Computed values

Q: What does DFT-r2SCAN give for Au5 Ca2 Zn5 (Pmmm)?
A: The mean atomic volume is 18.7 Å³ per atom.

Task: estimate the DFT-r2SCAN result for KCuSe4 (P213).
Answer: mean atomic volume 31.1 Å³ per atom

Q: What does DFT-r2SCAN give for As1 Sc3 Se3 (Pm-3m)?
A: The mean atomic volume is 22.6 Å³ per atom.

Task: estimate the DFT-r2SCAN result for Ga4 Mg2 Zn1 (I4/mmm).
Answer: mean atomic volume 18.3 Å³ per atom

Q: What does DFT-HSE06 give for Mg6 S8 Zr1 (Cmmm)?
A: The mean atomic volume is 18.8 Å³ per atom.

Q: What does DFT-r2SCAN give for Bi4 O11 Pb1 Ta2 Te1 (Pmc2<sub>1</sub>)?
A: The mean atomic volume is 15.7 Å³ per atom.

Task: estimate the r2SCAN+U result for Cs2 Ni1 O3 (Cmcm).
Answer: mean atomic volume 22.2 Å³ per atom

Q: What does DFT-PBEsol give for S5 Ta1 Ti4 (P-6m2)?
A: The mean atomic volume is 14.4 Å³ per atom.